First-principles data

Within HSEsol, Mg5Cd24SnSe30 (C2) is found to have a calculated bandgap of 0.9 eV.

AgMo₇Te₃Se₁₁ (R3) was studied in r2SCAN+rVV10, where its calculated bandgap equals 0.0 eV.

Within DFT-HSE06, Be9(SeO5)(SeO4)8 (P1) is found to have a calculated bandgap of 4.9 eV.

Within r2SCAN+U, YCuO₂ (C2/m) is found to have a calculated bandgap of 2.6 eV. Experimentally, YCuO2 (phase not stated) has an optical gap of 3.5 eV.

K₂Ni(CN)₂ (P4₂/mnm) was studied in DFT-HSE06, where its calculated bandgap equals 2.3 eV.

TlSe-type InGaTe2 (I4/mcm) was studied in r2SCAN+rVV10, where its calculated bandgap equals 0.0 eV.

CdBeF₄ (I4₁/amd) was studied in DFT-HSE06, where its calculated bandgap equals 7.4 eV.

ScNb3O6 (P63/mcm) was studied in DFT-HSE06, where its calculated bandgap equals 1.6 eV.

MgZnF₄ (Cmmm) was studied in DFT-r2SCAN, where its calculated bandgap equals 5.8 eV.

Within GW (G0W0@r2SCAN), Pd2Sc23Ga7O48 (P1) (start: r²SCAN) is found to have a calculated bandgap of 2.6 eV.

Cs₄Mg₃As₂S₂ (Cccm) was studied in HSE06+D3, where its calculated bandgap equals 1.6 eV.

SmMgGe (P4/nmm) was studied in DFT-r2SCAN (remark: 4f levels left out), where its calculated bandgap equals 0.0 eV.

Within DFT-r2SCAN, Mg₃₅Se (P6̄m2) is found to have a calculated bandgap of 0.0 eV.

Within DFT-HSE06, CsInO2 (I-42d) is found to have a calculated bandgap of 3.4 eV.

Within DFT-r2SCAN, Na₂Sr₄(O₂)₅ (C2/m) is found to have a calculated bandgap of 2.1 eV.

Within DFT-HSE06, Al₄Si₃₃C₃₆ (P3m1) is found to have a calculated bandgap of 2.6 eV.

SiTeS (P1̄) was studied in r2SCAN+D4, where its calculated bandgap equals 2.0 eV.

Within an optimally tuned hybrid, Li₂BeO₂ (P2₁/c) is found to have a calculated bandgap of 9.4 eV.

Hg₃Ti₅Br₁₀ (P2₁/m) was studied in DFT-HSE06, where its calculated bandgap equals 0.6 eV.

Within DFT-r2SCAN, Bi₂Zr₅O₁₃ (P1̄) is found to have a calculated bandgap of 3.5 eV.

NaLiO (Pnma) was studied in DFT-HSE06, where its calculated bandgap equals 4.1 eV.

Within DFT-HSE06, Rh2O3(II)-type chromia is found to have a calculated bandgap of 4.5 eV. When Cr2O3 (R-3c) is measured, the band gap is 3.4 eV.

Within DFT-r2SCAN, Zr₅InBi₃ (P6₃/mcm) is found to have a calculated bandgap of 0.0 eV.

sodium calcium pyrophosphate (P1̄) was studied in an optimally tuned hybrid, where its calculated bandgap equals 9.2 eV.